Calculations on a surface Al atom (bonded to 3 O, and to N of the adsorbate; 0.4 Å above the adsorbate-free surface's top heavy atom; Al-O 1.73 to 1.75 Å, Al-adsorbate N 1.94 Å) beside intact adsorbed Ta(NMe2)5 on clean (0001)-oriented α-Al2O3 surface (surface coverage 0.73 nm⁻²) with r²SCAN on r²SCAN+rVV10 geometries (remark: partly dissociated, with a bond stretched by over 18%; at best metastable, as a reacted form is lower) yield a Bader effective charge of aluminum in the ground state of 2.46 e and a Bader charge on Al in the core-hole state, including the charge of the hole of 2.92 e.
Calculations on a surface Al atom (bonded to 3 N, and to C of the adsorbate; 0.1 Å above the adsorbate-free surface's top heavy atom) beside the adsorbed product of the step ZnEt2 → ZnEt* + Et* on bare, unpassivated (10-10) AlN (surface coverage 1.08 nm⁻²) with r²SCAN on r²SCAN+rVV10 geometries (remark: the product may have lower forms) yield a Bader effective charge of aluminum in the ground state of 2.37 e and a Bader charge on Al in the core-hole state, including the charge of the hole of 2.57 e.